Simulation summary

crystal & symmetry & method & largest spin magnetic moment in an atom-centered sphere [Bohr magnetons] \\
\hline
CoCl3F4 & P-1 & r2SCAN+U+rVV10 & 3.04 \\